compound & space group & system & method & remark & highest stable charge [e] & lowest stable charge [e] \\
\hline
MgZnO2 & Pmc21 & Co on Mg's site, an ordered alloy & r²SCAN with HSE06 band edges & a further charge may be stable; this method missed its lab check & 2 & 0.00 \\
Ti substituting for W in an isolated 2H-WSe2 monolayer biaxially stretched by 2% & - & - & dielectric-dependent range-separated hybrid r²SCAN & - & 1 & -2 \\
CdTe & - & Pd_i & r²SCAN+rVV10 with HSE06 band edges & a lower state may be missing; a further charge may be stable & 1 & 0.00 \\
rhombohedral O6Pb2TiZr & No. 160 & Co_Ti & r²SCAN with HSE06 band edges & a further charge may be stable; this method missed its lab check & 4 & -2 \\